DFT results

Nb3Zr2SiCN3 (space group Cm, #8) by DFT (r2SCAN) (remark: doubtful: it includes the strain energy of another functional's geometry) → ΔH_mix relative to Zr2Nb3C2N3 (Cm) and Zr2Nb3Si2N3 (Cm) 155.6 meV/atom